Computed values

r²SCAN shifted to the HSE06 gap with spin–orbit coupling predicts that orthorhombic ordered Cs0.5Rb0.5PbBi [Imm2] has a calculated blueshift of the absorption onset from the bandgap of 0.35 eV, a threshold energy for direct absorption of 10 per micrometer of 1.08 eV, an optical absorption coefficient for vertical transitions at a wavelength of 589 nm of 63 per μm and an ideal PCE at 0.5 μm absorber thickness (direct transitions only) of 9.9 %.

r²SCAN shifted to the HSE06 gap gives trigonal AgPtIO6 [P-31c] a calculated blueshift of the absorption onset from the bandgap of 0.49 eV, a threshold energy for direct absorption of 10 per micrometer of 2.86 eV, an optical absorption coefficient for vertical transitions at a wavelength of 589 nm of 0.00 per μm and an ideal PCE at 0.5 μm absorber thickness (direct transitions only) of 9.9 %.

r²SCAN+rVV10 shifted to the HSE06 gap predicts that monoclinic TlIn2GaCl4 [P2/m] has a calculated blueshift of the absorption onset from the bandgap of 0.15 eV, a threshold energy for direct absorption of 10 per micrometer of 3.10 eV, an optical absorption coefficient for vertical transitions at a wavelength of 589 nm of 0.53 per μm and an ideal PCE at 0.5 μm absorber thickness (direct transitions only) of 18.6 %.

r²SCAN+rVV10 shifted to the HSE06 gap predicts that trigonal HgInSeBr [P3m1] has a calculated blueshift of the absorption onset from the bandgap of 0.08 eV, a threshold energy for direct absorption of 10 per micrometer of 3.09 eV, an optical absorption coefficient for vertical transitions at a wavelength of 589 nm of 2.1 per μm and an ideal PCE at 0.5 μm absorber thickness (direct transitions only) of 23.6 %.

r²SCAN+rVV10 shifted to the HSE06 gap gives Sr6Bi2AsP [P21/c] a calculated blueshift of the absorption onset from the bandgap of 0.14 eV, a threshold energy for direct absorption of 10 per micrometer of 2.08 eV, an optical absorption coefficient for vertical transitions at a wavelength of 589 nm of 12 per μm and an ideal PCE at 0.5 μm absorber thickness (direct transitions only) of 29.0 %.

r²SCAN shifted to the HSE06 gap gives monoclinic Bi2RuO5 [P2_1/c] a calculated blueshift of the absorption onset from the bandgap of 0.04 eV, a threshold energy for direct absorption of 10 per micrometer of 1.99 eV, an optical absorption coefficient for vertical transitions at a wavelength of 589 nm of 7.9 per μm and an ideal PCE at 0.5 μm absorber thickness (direct transitions only) of 28.0 %.

r²SCAN shifted to the HSE06 gap gives triclinic AgCd2(BO3)2 [P-1] a calculated blueshift of the absorption onset from the bandgap of 0.14 eV, a threshold energy for direct absorption of 10 per micrometer of 2.09 eV and an ideal PCE at 0.5 μm absorber thickness (direct transitions only) of 11.4 %.

r²SCAN+rVV10 shifted to the HSE06 gap predicts that tetragonal Ba8AgBi5 [I-4] has a calculated blueshift of the absorption onset from the bandgap of 0.10 eV, a threshold energy for direct absorption of 10 per micrometer of 1.45 eV, an optical absorption coefficient for vertical transitions at a wavelength of 589 nm of 33 per μm and an ideal PCE at 0.5 μm absorber thickness (direct transitions only) of 29.5 %.

r²SCAN+rVV10 shifted to the HSE06 gap gives rhombohedral Rb4TlLa3S8 [R-3m] a calculated blueshift of the absorption onset from the bandgap of 0.18 eV, a threshold energy for direct absorption of 10 per micrometer of 2.43 eV, an optical absorption coefficient for vertical transitions at a wavelength of 589 nm of 6.3 per μm and an ideal PCE at 0.5 μm absorber thickness (direct transitions only) of 26.9 %.

r²SCAN+rVV10 shifted to the HSE06 gap predicts that Fr3KPo2 [P-4m2] has a calculated blueshift of the absorption onset from the bandgap of 0.58 eV, a threshold energy for direct absorption of 10 per micrometer of 2.95 eV, an optical absorption coefficient for vertical transitions at a wavelength of 589 nm of 0.074 per μm and an ideal PCE at 0.5 μm absorber thickness (direct transitions only) of 13.1 %.

r²SCAN shifted to the HSE06 gap predicts that monoclinic BaPd2F8 [C2/m] has a calculated blueshift of the absorption onset from the bandgap of 0.09 eV, a threshold energy for direct absorption of 10 per micrometer of 3.34 eV, an optical absorption coefficient for vertical transitions at a wavelength of 589 nm of 0.00 per μm and an ideal PCE at 0.5 μm absorber thickness (direct transitions only) of 2.2 %.

r²SCAN shifted to the HSE06 gap predicts that tetragonal SnRuSbO6 [P4_2nm] has a calculated blueshift of the absorption onset from the bandgap of 0.46 eV, a threshold energy for direct absorption of 10 per micrometer of 3.22 eV, an optical absorption coefficient for vertical transitions at a wavelength of 589 nm of 1.9 per μm and an ideal PCE at 0.5 μm absorber thickness (direct transitions only) of 18.8 %.

r²SCAN shifted to the HSE06 gap predicts that Mg2CoH4 [Cmcm] has a calculated blueshift of the absorption onset from the bandgap of 0.21 eV, a threshold energy for direct absorption of 10 per micrometer of 2.05 eV, an optical absorption coefficient for vertical transitions at a wavelength of 589 nm of 12 per μm and an ideal PCE at 0.5 μm absorber thickness (direct transitions only) of 25.7 %.

r²SCAN shifted to the HSE06 gap predicts that Rb2RhF6 [P-3m1] has a calculated blueshift of the absorption onset from the bandgap of 0.07 eV, a threshold energy for direct absorption of 10 per micrometer of 3.48 eV, an optical absorption coefficient for vertical transitions at a wavelength of 589 nm of 0.00 per μm and an ideal PCE at 0.5 μm absorber thickness (direct transitions only) of 4.6 %.

r²SCAN shifted to the HSE06 gap gives IrSb2 [P21/c] a calculated blueshift of the absorption onset from the bandgap of 0.52 eV, a threshold energy for direct absorption of 10 per micrometer of 1.45 eV, an optical absorption coefficient for vertical transitions at a wavelength of 589 nm of 33 per μm and an ideal PCE at 0.5 μm absorber thickness (direct transitions only) of 16.3 %.

r²SCAN+rVV10 shifted to the HSE06 gap gives tetragonal ordered PbTe0.8Se0.2 [I4/mmm] a calculated blueshift of the absorption onset from the bandgap of 0.28 eV, a threshold energy for direct absorption of 10 per micrometer of 1.66 eV, an optical absorption coefficient for vertical transitions at a wavelength of 589 nm of 58 per μm and an ideal PCE at 0.5 μm absorber thickness (direct transitions only) of 22.6 %.

r²SCAN+rVV10 shifted to the HSE06 gap gives Cs3NaNp2Te6 [C2/m] a calculated blueshift of the absorption onset from the bandgap of 0.05 eV, a threshold energy for direct absorption of 10 per micrometer of 2.06 eV, an optical absorption coefficient for vertical transitions at a wavelength of 589 nm of 12 per μm and an ideal PCE at 0.5 μm absorber thickness (direct transitions only) of 27.7 %.

r²SCAN+rVV10 shifted to the HSE06 gap gives triclinic NaBr7 [P-1] a calculated blueshift of the absorption onset from the bandgap of 0.43 eV, a threshold energy for direct absorption of 10 per micrometer of 3.03 eV, an optical absorption coefficient for vertical transitions at a wavelength of 589 nm of 0.00 per μm and an ideal PCE at 0.5 μm absorber thickness (direct transitions only) of 5.4 %.

r²SCAN shifted to the HSE06 gap gives monoclinic K2AmF7 [C2/c] a calculated blueshift of the absorption onset from the bandgap of 0.05 eV, a threshold energy for direct absorption of 10 per micrometer of 2.55 eV, an optical absorption coefficient for vertical transitions at a wavelength of 589 nm of 0.00 per μm and an ideal PCE at 0.5 μm absorber thickness (direct transitions only) of 14.4 %.

r²SCAN+rVV10 shifted to the HSE06 gap predicts that triclinic C13H15ClN2O4 [P-1] has a calculated blueshift of the absorption onset from the bandgap of 0.05 eV, a threshold energy for direct absorption of 10 per micrometer of 2.61 eV, an optical absorption coefficient for vertical transitions at a wavelength of 589 nm of 0.00 per μm and an ideal PCE at 0.5 μm absorber thickness (direct transitions only) of 10.4 %.

r²SCAN+rVV10 shifted to the HSE06 gap gives tetragonal HfP2S8 [P-4n2] a calculated blueshift of the absorption onset from the bandgap of 0.45 eV, a threshold energy for direct absorption of 10 per micrometer of 3.63 eV, an optical absorption coefficient for vertical transitions at a wavelength of 589 nm of 0.00 per μm and an ideal PCE at 0.5 μm absorber thickness (direct transitions only) of 4.3 %.

r²SCAN shifted to the HSE06 gap predicts that monoclinic Ti3SnO7 [P2_1/m] has a calculated blueshift of the absorption onset from the bandgap of 0.24 eV, a threshold energy for direct absorption of 10 per micrometer of 3.60 eV, an optical absorption coefficient for vertical transitions at a wavelength of 589 nm of 0.00 per μm and an ideal PCE at 0.5 μm absorber thickness (direct transitions only) of 7.1 %.

r²SCAN+rVV10 shifted to the HSE06 gap predicts that monoclinic ScPaS4 [C2/m] has a calculated blueshift of the absorption onset from the bandgap of 0.29 eV, a threshold energy for direct absorption of 10 per micrometer of 3.11 eV, an optical absorption coefficient for vertical transitions at a wavelength of 589 nm of 0.00 per μm and an ideal PCE at 0.5 μm absorber thickness (direct transitions only) of 8.1 %.

r²SCAN shifted to the HSE06 gap predicts that KLiCu2Se2 [P-3m1] has a calculated blueshift of the absorption onset from the bandgap of 0.02 eV, a threshold energy for direct absorption of 10 per micrometer of 2.29 eV, an optical absorption coefficient for vertical transitions at a wavelength of 589 nm of 4.7 per μm and an ideal PCE at 0.5 μm absorber thickness (direct transitions only) of 31.0 %.